First-principles data

When the O recoil in Al<sub>2</sub>O<sub>3</sub> (corundum-type, 4-fold Al coordination, 190-atom cell, T = 0 K, launched along [0.96 -1 0.04 0.74] at 29° to the vector to a bonded neighbor, aimed to pass 0.8 Å from the O atom 2.6 Å ahead) is calculated with r2SCAN molecular dynamics, the peak kinetic energy of any non-PKA atom (42.8 eV recoil) is 9.4 eV, the peak kinetic energy of any non-PKA atom (46.9 eV recoil) is 12.6 eV and the peak kinetic energy of any non-PKA atom (51.4 eV recoil) is 16.4 eV. When the O recoil in SiO<sub>2</sub> (alpha-quartz lattice, 180-atom simulation box at 0 K, [1 -0.75 -0.25 0.2] recoil from a site 2-fold coordinated by Si, 66° off head-on with a bonded neighbor, O atom 3.0 Å along and 1.4 Å off the launch line) is calculated with r2SCAN molecular dynamics, the peak kinetic energy of any non-PKA atom (11.9 eV recoil) is 1.0 eV and the peak kinetic energy of any non-PKA atom (14.3 eV recoil) is 1.4 eV. We ran r2SCAN molecular dynamics on a recoiling Ge atom in SiGe [F-43m] (bonded to 4 Si, 144-atom cell at 0 K, kicked along [0.75 0.4 1], 54° from pointing at a bonded neighbour, on a line that passes 1.3 Å from the Ge atom 3.7 Å ahead) and found that its peak kinetic energy of any non-PKA atom (6.91 eV recoil) is 1.4 eV, its peak kinetic energy of any non-PKA atom (8.29 eV recoil) is 2.1 eV, its peak kinetic energy of any non-PKA atom (9.95 eV recoil) is 2.9 eV, its peak kinetic energy of any non-PKA atom (11.9 eV recoil) is 1.5 eV, its peak kinetic energy of any non-PKA atom (14.3 eV recoil) is 1.4 eV and its peak kinetic energy of any non-PKA atom (17.2 eV recoil) is 1.4 eV. We ran r2SCAN molecular dynamics on the Mg recoil in MgO [Fm-3m] (T = 0 K, 184 atoms, CN = 6 (O), initial velocity along [-0.1 0.11 -1], 8° off the PKA→bonded neighbor vector, impact parameter b = 0.3 Å to O 2.1 Å ahead) and found that its peak kinetic energy of any non-PKA atom (11.9 eV recoil) is 5.4 eV, its peak kinetic energy of any non-PKA atom (17.2 eV recoil) is 8.6 eV, its peak kinetic energy of any non-PKA atom (24.8 eV recoil) is 13.3 eV, its peak kinetic energy of any non-PKA atom (35.7 eV recoil) is 20.4 eV, its peak kinetic energy of any non-PKA atom (42.8 eV recoil) is 25.1 eV and its peak kinetic energy of any non-PKA atom (51.4 eV recoil) is 30.5 eV. We ran r2SCAN molecular dynamics on a recoiling Si atom in Si3N4 (β-Si3N4 structure, bonded to 4 N, 182-atom cell at 0 K, kicked about 3° off [10-10], 51° from pointing at a bonded neighbour, on a line that passes 1.1 Å from the Si atom 2.8 Å ahead) and found that its peak kinetic energy of any non-PKA atom (32.6 eV recoil) is 4.8 eV and its peak kinetic energy of any non-PKA atom (35.7 eV recoil) is 5.4 eV. When the C recoil in SiC [P6<sub>3</sub>mc] (4H stacking, struck atom on one of the non-equivalent sites with 4 Si first neighbours, 0 K cell of 192 atoms, knock-on direction [0.59 -1 0.41 -0.04], tilted 34° from the vector to a bonded neighbour, C atom 3.0 Å ahead along the recoil line and 0.4 Å off it) is calculated with r2SCAN molecular dynamics, the peak kinetic energy of any non-PKA atom (29.7 eV recoil) is 4.3 eV. We ran r2SCAN molecular dynamics on the Al recoil in AlN [P6<sub>3</sub>mc] (wurtzite structure, bonded to 4 N, 192-atom cell at 0 K, kicked along [0.78 0.11 -0.89 -1], 52° from pointing at a bonded neighbour, on a line that passes 1.0 Å from the Al atom 4.2 Å ahead) and found that its peak kinetic energy of any non-PKA atom (35.7 eV recoil) is 4.8 eV, its peak kinetic energy of any non-PKA atom (39.1 eV recoil) is 5.8 eV and its peak kinetic energy of any non-PKA atom (42.8 eV recoil) is 6.7 eV.